Simulation summary

1. TlSrLi2 [Fm-3m, #225]: DFT (PBE) ρ 5.06 g cm⁻³, energy above the convex hull of competing phases 41 meV/atom, crystal binding energy relative to isolated atoms 1.91 eV atom⁻¹, DOS(EF) 0.85 per eV per atom
2. PbTlSe2 [P4/mmm, #123]: DFT (PBEsol) cell volume per atom 27.4 Å^3/atom